First-principles data

compound  space group  case  theory  remark  result  experiment
SeTe2  -  neutral vacancy on the Te sublattice (6-fold site) in a sheet, 48-atom supercell  HSE06  doubtful: the cells may differ in a second way, such as a distortion that only some of them made, so their differences needn't come from the stated change  computed widest gap near the Fermi level 1.313 eV; computed gap between filled and empty levels 1.313 eV  -
FeKMo2O8  P-3m1, no. 164  -  HSE12s  -  computed widest gap near the Fermi level 4.208 eV; computed gap between filled and empty levels 4.208 eV; largest spin moment on one atom 4.321 μB  -
S7SeSn3Ti  R3m, no. 160  -  HSE06  -  computed widest gap near the Fermi level 1.218 eV; computed gap between filled and empty levels 1.218 eV  -
AlAs7Ga6  R3, no. 146  neutral vacancy on the Ga sublattice (site 2 of 2), 42-atom supercell  RS-DDH  doubtful  computed widest gap near the Fermi level 0.734 eV; net spin moment of the cell 3 μB; largest spin moment on one atom 0.260 μB  -
ordered Sc0.5In0.5N  P3m1, no. 156  Ca substituting for Sc (site 2 of 2), site fraction 1/8  HSE06  -  computed widest gap near the Fermi level 1.718 eV; computed gap between filled and empty levels 0.000 eV; net spin moment of the cell 1 μB; largest spin moment on one atom 0.213 μB  -
Ga2AlAsSe3  Cm  Sn substituting for Al, 1 in 6  r2SCAN  -  computed widest gap near the Fermi level 0.690 eV; computed gap between filled and empty levels 0.000 eV  -
O6Sc2SrTi  Pmn2_1, no. 31  neutral vacancy on the O sublattice (site 1 of 4), 40-atom supercell  r2SCAN  -  computed widest gap near the Fermi level 2.785 eV; computed gap between filled and empty levels 0.658 eV  -
InMn2O6Ta  R3, no. 146  N substituting for O (site 1 of 2), site fraction 1/24  HSE06  -  computed widest gap near the Fermi level 2.566 eV; computed gap between filled and empty levels 2.566 eV; net spin moment of the cell 1 μB; largest spin moment on one atom 4.369 μB  -
As2Cs2HgK2  R-3m, no. 166  neutral Hg on the As site, 28-atom supercell  LDA  -  computed widest gap near the Fermi level 0.445 eV; computed gap between filled and empty levels 0.000 eV  -
Al6PAs5  C2  -  HSE06  -  computed widest gap near the Fermi level 2.025 eV; computed gap between filled and empty levels 2.025 eV  -
Mo3S4Se4W  Imm2, no. 44  vanadium substituting for Mo (next to 3 S and 3 Se), site fraction 1/6  HSE06  -  computed widest gap near the Fermi level 0.797 eV; computed gap between filled and empty levels 0.000 eV  -
Bi3Sb2ScTe9  P3m1, no. 156  neutral Sb on the Bi site (site 3 of 3), 45-atom supercell  HSE06+D3(BJ)  -  computed widest gap near the Fermi level 0.702 eV; computed gap between filled and empty levels 0.702 eV  -
As2BaO8Pt  C2/m, no. 12  Sb substituting for As, site fraction 1/6  PBEsol  -  computed widest gap near the Fermi level 1.517 eV; computed gap between filled and empty levels 1.517 eV  -
Mg2N3Ta  C2/c, no. 15  -  AM05  -  computed widest gap near the Fermi level 1.565 eV; computed gap between filled and empty levels 1.565 eV  -
Bi2I2STe  -  two-dimensional (2D) nanosheet  HSE06  -  computed widest gap near the Fermi level 2.025 eV; computed gap between filled and empty levels 2.025 eV  -
γ-GeMg2O4  -  Cu substituting for Ge, 12.5% Cu substitution  LDA  -  computed widest gap near the Fermi level 2.473 eV; computed gap between filled and empty levels 0.313 eV  GeMg2O4 (spinel, Fd-3m): optical gap = 5.1 eV (film, spectroscopic ellipsometry)